Simulation summary

ScTaO4 [P2/m], neutral Ta vacancy, 24-atom cell, from the pure elements by r²SCAN+D3(BJ) (remark: doubtful: the cell, or its vacuum, may be too small for this result) -> formation energy 14.2 eV
Ca2Ni3AlSi4 [P-4m2], neutral Ni vacancy (5-fold site), 30-atom supercell, referenced to the pure elements by PET-OMat-S (machine-learned potential) (remark: doubtful: the cell isn't fully relaxed) -> formation energy 1.8 eV
β-beryllium oxide, Pt atom occupying a Be lattice site, 1 of 32 replaced by HSE (remark: doubtful) -> largest spin moment on one atom 1.120 μB
Pd3NiSn6 [P21/c], neutral Sn interstitial, 40-atom supercell, referenced to the pure elements by SevenNet-l3i5 (machine-learned potential) -> formation energy 0.5 eV